a MoTe2/BiTeI van der Waals heterostructure was studied in r2SCAN+rVV10 with HSE06 band edges (remark: unreliable, as it has next to no gap; this method failed a lab check: barrier for holes), where its valence band offset E_v(BiTeI) − E_v(MoTe2) equals -1.181 eV.